Calculated properties

AgCO<sub>3</sub> in C2/c
functional: DFT (r2SCAN)
calculated smallest valence-to-conduction band separation at the same k-point: 0.61 eV